Simulation summary

## three-coordinate oxygen vacancy neighboring silicon in HfO2 at a relative chemical potential Δμ(O) of −3 eV
VASP (PBEsol, Makov-Payne) results
remark: Fermi level 2 eV below the conduction edge
E_form: 3.01 eV